formula, space group, case, theory, remark, result
Pt₂Sn₃, P6₃/mmc, "Lu incorporated on the Sn sublattice (10-fold site), 16.7% Lu doping", PBEsol, -, density of states within about 0.4 eV of the Fermi level 0.295 states/eV per atom
CsRbCd2Sb2, P4mm, -, HSE06, -, density of states within about 0.4 eV of the Fermi level 0.085 states/eV per atom
MgPt₅P, P4/mmm, "Ag incorporated on the Mg sublattice, substituted fraction x = 1/4", SCAN, -, density of states within about 0.4 eV of the Fermi level 0.462 states/eV per atom
AgCuIn₄, Cccm, -, HSE06, -, density of states within about 0.4 eV of the Fermi level 0.316 states/eV per atom
Pt₂Ni₈Ga, C2/m, -, r2SCAN, -, density of states within about 0.4 eV of the Fermi level 0.986 states/eV per atom; spin polarisation near the Fermi level -59.10 %; largest spin moment on one atom 0.698 μB
CaPdRuGe₂, I-4m2, "In incorporated on the Pd sublattice, substituted fraction x = 1/5", rev-vdW-DF2, -, density of states within about 0.4 eV of the Fermi level 0.506 states/eV per atom
Y₂Cu₂P₃, P-1, "neutral P antisite on the Cu site (site 2 of 2), calculated in a cell of 28 atoms", HSE06, "doubtful: the average over energy may be far from the value at the Fermi level itself, and can even change the other way", density of states within about 0.4 eV of the Fermi level 0.120 states/eV per atom
AlB2-type HfB2, P6/mmm, "Li substituting for Hf, 1 in 8", PBEsol, -, density of states within about 0.4 eV of the Fermi level 0.139 states/eV per atom
HfTa2WSi2, Fmm2, "Al substituting for Si, 1 in 12", PBEsol, -, density of states within about 0.4 eV of the Fermi level 0.608 states/eV per atom
Ca₂IrCuN, P4/mmm, -, BEEF-vdW, -, density of states within about 0.4 eV of the Fermi level 0.365 states/eV per atom
Sc₅TiIn₆, Immm, -, HISS, -, density of states within about 0.4 eV of the Fermi level 0.325 states/eV per atom; spin polarisation near the Fermi level 25.60 %; largest spin moment on one atom 1.675 μB
PdAu3, P63/mmc, -, AM05, doubtful, density of states within about 0.4 eV of the Fermi level 0.392 states/eV per atom
Zr2IrP, P-1, -, HSE12s, -, density of states within about 0.4 eV of the Fermi level 0.525 states/eV per atom
TaNbNi, Fmmm, "Mn incorporated on the Ni sublattice, substituted fraction x = 1/12", HSE06, -, density of states within about 0.4 eV of the Fermi level 0.716 states/eV per atom
Ta4CoIr3Ge4, Pm, -, PBEsol, -, density of states within about 0.4 eV of the Fermi level 0.409 states/eV per atom; energy of mixing from TaCoGe and TaIrGe in the Pnma structure 4.064 meV/atom
FeRhNi2, P4/mmm, "Cu substituting for Fe, 25% Cu", LDA, -, density of states within about 0.4 eV of the Fermi level 1.315 states/eV per atom; spin polarisation near the Fermi level -4.64 %; net spin moment of the cell 13.48 μB; largest spin moment on one atom 2.603 μB